| formula | symmetry | theory | result |
|---|---|---|---|
| RhNi₂Cu₃O₆ | No. 12 | r2SCAN+U | states at the Fermi level per eV per atom of its element (Cu 3d) 0.33; states at the Fermi level per eV per atom of its element (Ni 3d) 0.24; states at the Fermi level per eV per atom of its element (Rh 4d) 1.06; states at the Fermi level per eV per atom of its element (O 2p) 0.32 |
| CdSrAsF | No. 129 | r2SCAN | mean Bader basin volume (Sr) 18.2 Å³; mean Bader basin volume (Cd) 20.0 Å³; mean Bader basin volume (As) 31.9 Å³; mean Bader basin volume (F) 14.6 Å³ |
| SnSc₆Sb₅ | No. 12 | r2SCAN+rVV10 | interband ε2 (3 eV) 14; interband ε2 (5 eV) 7.3 |
| CdHCl₃ | No. 11 | r2SCAN+rVV10 shifted to the HSE06 gap | refractive index at 589 nm (at 27° from a) 1.75; refractive index at 589 nm (along b) 1.79; refractive index at 589 nm (at 33° from c) 1.88 |
| IrTiP | No. 11 | r2SCAN | states at Fermi level with spin-orbit coupling 0.35 per eV per atom; cohesive energy with spin-orbit coupling 5.90 eV/atom |
| C5H8N4O2 | Pca21 | r2SCAN+rVV10 shifted to the HSE06 gap | onset of direct absorption at 1 per μm 6.40 eV; computed onset above band gap 0.00 eV; onset of direct absorption at 10 per μm 6.42 eV; direct absorption at 589 nm 0.00 per μm; efficiency of an ideal solar cell 0.5 μm thick by direct absorption 0.0 % |
| C16H16ClMnN2O3 | P21 | r2SCAN+rVV10 shifted to the HSE06 gap | refractive index at long wavelengths 1.83; electronic permittivity 3.36; refractive index at 589 nm 1.90; birefringence at long wavelengths 0.391; birefringence at 589 nm 0.444; Abbe number 17 |
| AgPd₄Sr₂Ge₃ | No. 115 | r2SCAN | nearest neighbours (Pd–Ge) 2.46 Å; nearest neighbours (Pd–Ag) 2.66 Å; nearest neighbours (Sr–Pd) 3.31 Å |